amorphous InGaZnO4 (cooled at 3 K/ps), O atom (bonded to 2 In and 2 Zn; 3.19 Å from the defect) at an O vacancy (charge 0; the missing O was bonded to 2 In, 1 Ga and 1 Zn; nearest metals Ga at 1.5 Å, Zn at 1.8 Å, In at 2.0 Å, In at 2.5 Å and Zn at 3.3 Å) by r²SCAN (remark: not checked against measurements; a learned potential made the glass; with the core hole its sign may differ) => O 1s binding energy shift without final-state effects, relative to the O average in the defect-free film 0.15 eV, change in the atom's initial-state O 1s binding energy on introducing the defect -0.18 eV